Calculated properties

Ta3V3N10 (Amm2, No. 38) by MACE-MPA-0 (machine-learned potential) -> Voigt–Reuss–Hill shear modulus 79.74 GPa, Young's modulus E in the Hill approximation 210.3 GPa, maximum zone-centre phonon frequency ω_max of the modelled cell 700.9 cm⁻¹, ν_VRH 0.319, vL (polycrystal) 6.409 km/s, polycrystalline transverse sound velocity 3.307 km/s
Zn2CdHg4STe6 (Cm, No. 8) by PET-MAD-S 1.6 (machine-learned potential) -> Voigt–Reuss–Hill shear modulus 16.10 GPa, Young's modulus E in the Hill approximation 42.89 GPa, maximum zone-centre phonon frequency ω_max of the modelled cell 242.9 cm⁻¹, E_mix (ref. Cd3Hg4STe6 and Zn3Hg4STe6, both Cm) 6.243 meV/atom, ν_VRH 0.332, vL (polycrystal) 3.049 km/s
InBiO4 (Cmmm, No. 65) by DFT (PBEsol) -> Voigt–Reuss–Hill shear modulus 59.33 GPa, Young's modulus E in the Hill approximation 157.1 GPa, ν_VRH 0.324, vL (polycrystal) 5.335 km/s, polycrystalline transverse sound velocity 2.724 km/s, Debye temperature from elastic wave velocities 382.4 K
Ti4RuAg (P4/mmm, No. 123) by PET-OMAD-S (machine-learned potential) -> Voigt–Reuss–Hill shear modulus 63.13 GPa, Young's modulus E in the Hill approximation 163.2 GPa, second-order elastic constant C11 241.3 GPa, second-order elastic constant C12 72.09 GPa, second-order elastic constant C13 99.67 GPa, second-order elastic constant C33 163.4 GPa
K5RbBr6 (Cm, No. 8) by DFT (PBEsol) -> Voigt–Reuss–Hill shear modulus 7.28 GPa, Young's modulus E in the Hill approximation 18.76 GPa, maximum zone-centre phonon frequency ω_max of the modelled cell 144.4 cm⁻¹, E_mix (ref. RbBr and KBr, both R3m) 0.591 meV/atom, ν_VRH 0.289, vL (polycrystal) 2.899 km/s
MoCo2Al (P4/mmm) by EAM (force field) (remark: doubtful: it relaxed to a cell whose proportions differ from the given one's by over 8%) -> Voigt–Reuss–Hill shear modulus 37.34 GPa, Young's modulus E in the Hill approximation 100.5 GPa, second-order elastic constant C11 148.0 GPa, second-order elastic constant C12 93.30 GPa, second-order elastic constant C13 101.2 GPa, second-order elastic constant C33 107.7 GPa
Pd4Se5S3 (R3, No. 146) by MACE-MPA-0 (machine-learned potential) -> Voigt–Reuss–Hill shear modulus 22.31 GPa, Young's modulus E in the Hill approximation 60.48 GPa, maximum zone-centre phonon frequency ω_max of the modelled cell 276.8 cm⁻¹, ν_VRH 0.356, vL (polycrystal) 3.902 km/s, polycrystalline transverse sound velocity 1.846 km/s
MnAu2Ga (Fm-3m, No. 225) by PET-OMat-S (machine-learned potential) -> Voigt–Reuss–Hill shear modulus 13.61 GPa, Young's modulus E in the Hill approximation 39.14 GPa, second-order elastic constant C11 107.8 GPa, second-order elastic constant C12 104.3 GPa, second-order elastic constant C44 37.35 GPa, ν_VRH 0.438